First-principles data

compound, space group, case, theory, remark, result
non-crystalline MgAl2O4, -, "one H2 molecule, at one cell's bottleneck, in a ring of 2 Al, 2 Mg and 4 O atoms, centred 1.18 Å from the nearest atom of the undisturbed glass, closest contact H to Mg 1.86 Å", transition-state theory on r²SCAN+rVV10, not checked against measurements; a learned potential made the glass; bonds of the glass change; uncertain by an order of magnitude or more; a real film may be far more permeable, decadic logarithm of the gas permeability coefficient in mol·m⁻¹·s⁻¹·Pa⁻¹ for that cell at infinite dilution and 25 °C -42.5; decadic logarithm of the gas permeability coefficient in mol·m⁻¹·s⁻¹·Pa⁻¹ for that cell at infinite dilution and 200 °C -31.9; decadic logarithm of the gas permeability coefficient in mol·m⁻¹·s⁻¹·Pa⁻¹ for that cell at infinite dilution and 400 °C -26.6
m-HfO2, -, "Be_Hf, charge -1, spin 1/2, about C1 symmetry, nucleus: O with 3 Hf at 2.11 to 2.24 Å and 1 O at 2.19 Å, with the most spin", DD-PBE0 on HSE06 geometries, this charge is never the stable one, isotropic part of the ¹⁷O hyperfine tensor -35.7 MHz; uniaxial hyperfine constant b of the oxygen-17 nucleus (A∥ = a + 2b) -103 MHz; ¹⁷O quadrupolar coupling constant CQ -10.6 MHz; net spin within the atom's Voronoi cell 0.651 electrons
alpha-quartz SiO2, "P3221, No. 154", "(Sn_Si–Al_Si) defect complex, charge 0, spin 1/2, about C1 symmetry, nucleus: O with 1 Al at 1.82 Å and 1 Sn at 1.98 Å, with the most spin", r²SCAN on HSE06 geometries, "HSE06, which gave the structure, may spread the hole too far; in a test radical the isotropic part was over 25% off the all-electron value", isotropic part of the ¹⁷O hyperfine tensor -70.1 MHz; uniaxial hyperfine constant b of the oxygen-17 nucleus (A∥ = a + 2b) -95.7 MHz
bare Rh(111), -, "surface Rh atom (bonded to 9 Rh, and to Cl and Ta of the adsorbate; 0.1 Å above the adsorbate-free surface's top heavy atom; one of 2 alike) beside the adsorbed product of the step TaCl5 → TaCl4* + Cl*, coverage 1.01 per nm²", r²SCAN ΔSCF on r²SCAN+rVV10 geometries, "its lab check passed, but had no case like this; the product may have lower forms", "BE(Rh 3d5/2) relative to the Fermi edge with single-line experimental calibration 306.95 eV; binding energy offset of the rhodium 3d5/2 photoemission peak from the substrate's own peak -0.27 eV; Rh 3d5/2 XPS shift due to initial-state effects, measured from the substrate's own peak -0.37 eV; Rh 3d5/2 core-level shift from the substrate line (final-state part only) 0.10 eV"
Ru(0001) with a quarter monolayer of atomic oxygen adsorbed at hcp hollows in a (2×2) arrangement, -, "Br atom (bonded to Ti, and to 2 Ru of the surface; Br-Ti 2.61 Å, Br-surface Ru 2.60 to 2.75 Å) of intact adsorbed TiBr4, 0.99 nm⁻² coverage", r²SCAN on r²SCAN+rVV10 geometries, "partly dissociated, with a bond stretched by over 18%; at best metastable, as a reacted form is lower; a bond of the surface opens", "Bader charge on Br in the ground state -0.44 e; QTAIM charge of Br in the presence of the core hole, including the hole's charge 0.01 e; adsorbate Bader electron gain in the core-hole state (overstates charge transfer) 0.67"
wurtzite GaN, P63mc, "Fe on Ga's site next to interstitial Li, charge +1, spin 5/2, about Cs symmetry, nucleus: Ga with 4 N at 1.94 to 1.95 Å, 3.19 Å from the atom with the most spin, mean of 2 alike, the higher in isotropic coupling's size of 2 such", PBEsol on HSE06 geometries, the isotropic part lacks core polarization, A_iso(⁶⁹Ga) 9.90 MHz; anisotropic part (A∥ − a_iso)/2 of the ⁶⁹Ga hyperfine interaction 1.23 MHz
Ti2N, P42/mnm, "Sc migration by the vacancy mechanism, on Ti's site, paired with a vacancy of Ti", r2SCAN, -, "magnetic moment of the scandium atom in the minimum-energy configuration 0 Bohr magnetons; defect-induced volume change upon relaxation, lowest-energy state 1.5 Å³; shortest Sc-N distance in the lowest-energy state 2.11 Å"
a-InGaZnO4 cooled at a rate of 3 × 10¹² K/s, -, "O atom (bonded to 3 In and 1 Ga; 2.72 Å from the defect) at an O vacancy with one H 3.7 Å away (charge -1; as H on metal; the missing O was bonded to 1 In, 1 Ga and 2 Zn; the metals nearest to the vacant site are Ga at 1.2 Å, Ga at 1.7 Å, Ga at 2.8 Å, Zn at 3.0 Å and In at 3.3 Å)", LAK on r²SCAN geometries, "such values missed their lab check; a learned potential made the glass; it may ionize in a larger cell; metals trap two of the electrons, and in HSE06 such forms are almost never as stable as charge +1; the sign means little, as η is near 1", electric quadrupole coupling constant C_Q of the O-17 nucleus -1.82 MHz